[GGA-PBE] tetragonal ClPZn₂ (P4̄m2), on the lattice of Ni2PCl: frequency of the lowest Γ-point optical mode (negative values denote imaginary frequencies) = -87.24 cm^-1
[SevenNet-0 (machine-learned potential)] CuScF4 (R-3m): frequency of the lowest Γ-point optical mode (negative values denote imaginary frequencies) = -41.70 cm^-1
[r²SCAN] ordered GeS₀.₅Se₀.₅, nanosheet, +2% biaxial strain in its plane (remark: doubtful: it relaxed to a cell whose proportions differ from the given one's by over 8%): frequency of the lowest Γ-point optical mode (negative values denote imaginary frequencies) = 37.61 cm^-1
[PET-OMat-S (machine-learned potential)] tetragonal Cu₂Li₂S₄Sn (I4̄2m): frequency of the lowest Γ-point optical mode (negative values denote imaginary frequencies) = 61.10 cm^-1
[GGA-PBE] Y3GaN4 (P3m1), at 16 GPa (remark: doubtful): frequency of the lowest Γ-point optical mode (negative values denote imaginary frequencies) = 53.38 cm^-1, orientationally averaged electronic relative permittivity εr,∞ = 7.483, direction-averaged n(0) = 2.736
[SevenNet-l3i5 (machine-learned potential)] perovskite-type RbNbO3 (Amm2): frequency of the lowest Γ-point optical mode (negative values denote imaginary frequencies) = 107.7 cm^-1
[GGA-PBEsol] orthorhombic TaW₇ (Cmmm): frequency of the lowest Γ-point optical mode (negative values denote imaginary frequencies) = 48.46 cm^-1
[MACE-MPA-0 (machine-learned potential)] monoclinic CoIr₂Ru (C2/m): frequency of the lowest Γ-point optical mode (negative values denote imaginary frequencies) = 106.2 cm^-1
[GGA-PBEsol] orthorhombic Au₃Sb (Pmm2): frequency of the lowest Γ-point optical mode (negative values denote imaginary frequencies) = 34.86 cm^-1
[optB88-vdW] trigonal ordered Sc₀.₅In₀.₅N (P3m1): frequency of the lowest Γ-point optical mode (negative values denote imaginary frequencies) = 114.9 cm^-1
[r²SCAN] AuCu3-type In₃Y (Pm3̄m): frequency of the lowest Γ-point optical mode (negative values denote imaginary frequencies) = 90.66 cm^-1
[optB88-vdW] NbW (Cmmm): frequency of the lowest Γ-point optical mode (negative values denote imaginary frequencies) = 161.9 cm^-1
[DFT-LDA] antifluorite Rb₂S (Fm3̄m): frequency of the lowest Γ-point optical mode (negative values denote imaginary frequencies) = 86.09 cm^-1, orientationally averaged electronic relative permittivity εr,∞ = 3.382
[MACE-MPA-0 (machine-learned potential)] rhombohedral AsGaPSb (R3m): frequency of the lowest Γ-point optical mode (negative values denote imaginary frequencies) = 22.00 cm^-1
[GGA-PBE] B2 RuAl (Pm-3m), +1% uniaxial strain along [111]: frequency of the lowest Γ-point optical mode (negative values denote imaginary frequencies) = 295.5 cm^-1
[Stillinger-Weber (force field)] trigonal ordered Hg₀.₅Zn₀.₅S (P3m1): frequency of the lowest Γ-point optical mode (negative values denote imaginary frequencies) = 74.45 cm^-1